ferroelectric orthorhombic HfO$_2$, N$_{\mathrm{O}}$-Zr$_{\mathrm{Hf}}$ complex, charge 0, spin 1/2, on the O site with 3 Hf at a mean 2.10 Å, about C1 symmetry, nucleus: O with 4 Hf at 2.12 to 2.26 Å, 2.8 Å from the atom with the most spin by HSE06 (remark: the electron may be partly the host's own) => ¹⁷O hyperfine coupling (A$_{xx}$ + A$_{yy}$ + A$_{zz}$)/3 -8.73 MHz, ¹⁷O dipolar hyperfine coupling T (A∥ = a$_{iso}$ + 2T) -4.22 MHz, ¹⁷O C$_Q$ -1.13 MHz, EFG asymmetry parameter η 0.66, site spin magnetisation (Voronoi-cell integration) 0.025 electrons, local s-channel spin population (PAW-sphere projection) 0.001 electrons